{"compound": "Pd2PSb2I", "space_group": "P21", "method": "PBEsol", "volume [Å³ per atom]": 21.6}